First-principles data

Task: estimate the optB88-vdW result for a freestanding sheet of ordered BiBr₀.₅Cl₂.₅ (remark: doubtful: it includes the strain energy of another functional's geometry).
Answer: energy of mixing from BiBr3 and BiCl3 as such sheets 1.223 meV/atom